DFT (r2SCAN) predicts that Ta2TiNb3W8Cr2 in Pm has a formation energy from the elements of 0.0 eV per atom.
DFT (r2SCAN) predicts that MnInSn in P4/mbm (remark: doubtful: it includes the strain energy of another functional's geometry) has a formation energy from the elements of 0.0 eV per atom.
PET-OMat-S (machine-learned potential) gives a sheet of 14H-PbI2 in P3m1 (1 layer) (remark: doubtful: it includes the strain energy of another functional's geometry) a formation energy from the elements of -0.8 eV per atom.
DFT (PBEsol) gives Li6Ac2As3P in Cm a formation energy from the elements of -1.0 eV per atom.